CdZnO2 (space group R-3m) | DFT (LDA) | energy per atom referenced to the P-4m2 structure 34.76 meV atom⁻¹
MgZnO2 (space group P3m1) | DFT (r2SCAN) | energy per atom referenced to the P-4m2 structure -15.44 meV atom⁻¹
scandium tantalate (ScTaO4) (space group C2/c) | DFT (r2SCAN) | energy per atom referenced to the P-4m2 structure -96.78 meV atom⁻¹
GeZrO4 (space group P2_1/c) | DFT-PBEsol (remark: doubtful: it includes the strain energy of another functional's geometry) | energy per atom referenced to the P-4m2 structure -146.9 meV atom⁻¹
CdZnTe2 (space group P3m1) | bond-order (force field) | energy per atom referenced to the P-4m2 structure 11.86 meV atom⁻¹
aluminum tantalate (AlTaO4) (space group I4_1/a) | DFT-PBE | energy per atom referenced to the P-4m2 structure -152.6 meV atom⁻¹